Simulation summary

Ti substituting for Zr in ZrO2 (P42/nmc) was studied in DFT (r2SCAN) (remark: this charge state isn't settled), where its d_min(Ti–O), q = -3 equals 2.08 Å and its off-centre displacement of the Ti atom at charge -3 equals 0.27 Å.